* TiN(111):F (one F in each N site of the next layer to grow), bis(ethylcyclopentadienyl)ruthenium adsorbed, A = 0.93 nm² per cell: optB88-vdW//r2SCAN+rVV10 (remark: not checked against measurements) molecular adsorption energy (negative if bound) -0.99 eV